DFT results

Mo₃S₄Te₂, 2D sheet, +1.6% uniaxial strain along a shortest lattice vector
functional: DFT-PBEsol
strain energy: 2.525 meV/atom
in-plane uniaxial stress (+ tensile, − compressive): 1.752 N/m

tetragonal ordered Si₀.₅Ge₀.₅ (I4̄m2)
functional: r²SCAN+rVV10
volume per atom: 17 Å³/atom